Computed values

Q: What does PBEsol give for Ga$_3$CuY in I4mm, no. 107?
A: The net magnetization is 0.00 μ_B/atom.

Q: What does r2SCAN+rVV10 give for Cu$_4$KSe$_3$ in P4/mmm, no. 123?
A: The net magnetization is 0.00 μ_B/atom.

Q: What does PBEsol give for PbPd$_2$Mg in Fm$\bar{3}$m, no. 225?
A: The net magnetization is 0.00 μ_B/atom.

Q: What does r2SCAN give for PtBa$_2$Ge$_3$ in Imm2, no. 44?
A: The net magnetization is 0.00 μ_B/atom.

Q: What does r2SCAN+rVV10 give for Tl$_2$PtSe in I4/mcm, no. 140?
A: The net magnetization is 0.00 μ_B/atom.

Task: estimate the r2SCAN result for Cu2Ge4SiSe7 in Imm2.
Answer: net magnetization 0.00 μ_B/atom

Task: estimate the r2SCAN result for AgLiBr$_2$ in P4/mmm, no. 123.
Answer: net magnetization 0.00 μ_B/atom

Task: estimate the r2SCAN result for MoPN in Pmn2$_1$, no. 31.
Answer: net magnetization 0.00 μ_B/atom

Q: What does r2SCAN+rVV10 give for K2TiF6 in P-3m1?
A: The net magnetization is 0.00 μ_B/atom.

Q: What does r2SCAN give for ZrPbBa$_2$O$_6$ in P4/nbm, no. 125?
A: The net magnetization is 0.00 μ_B/atom.

Q: What does r2SCAN+D4 give for GeWO4 in C2/c?
A: The net magnetization is 0.00 μ_B/atom.

Task: estimate the r2SCAN result for BaGaSn in P3m1.
Answer: net magnetization 0.00 μ_B/atom

Q: What does r2SCAN+rVV10 give for BeCaF$_4$ in I4$_1$/amd, no. 141?
A: The net magnetization is 0.00 μ_B/atom.

Task: estimate the r2SCAN result for AuLi$_2$PSe$_4$ in I$\bar{4}$, no. 82.
Answer: net magnetization 0.00 μ_B/atom

Q: What does r2SCAN give for W$_2$B$_2$O$_9$ in Cmm2, no. 35?
A: The net magnetization is 0.00 μ_B/atom.

Task: estimate the r2SCAN+rVV10 result for Mg$_2$SbN$_3$ in Cmcm, no. 63.
Answer: net magnetization 0.00 μ_B/atom

Q: What does PBEsol give for SnAg$_2$Na$_2$ in R$\bar{3}$m, no. 166?
A: The net magnetization is 0.00 μ_B/atom.

Task: estimate the r2SCAN result for Sn2SbSF5 in Pm.
Answer: net magnetization 0.00 μ_B/atom

Q: What does PBEsol give for PtLi$_6$Si$_2$ in P3m1, no. 156?
A: The net magnetization is 0.00 μ_B/atom.

Q: What does r2SCAN give for NaBa2Nb3O10 in I-4m2?
A: The net magnetization is 0.00 μ_B/atom.

Q: What does r2SCAN+rVV10 give for AlGaK$_2$Si$_2$ in P$\bar{4}$m2, no. 115?
A: The net magnetization is 0.00 μ_B/atom.

Q: What does r2SCAN+rVV10 give for AlInNa$_2$Te$_4$ in I$\bar{4}$2m, no. 121?
A: The net magnetization is 0.00 μ_B/atom.

Task: estimate the HSE06+D3 result for Y$_2$CH$_2$ in P$\bar{3}$m1, no. 164.
Answer: net magnetization 0.00 μ_B/atom

Q: What does LDA give for Re$_3$VZr$_2$ in R$\bar{3}$m, no. 166?
A: The net magnetization is 0.00 μ_B/atom.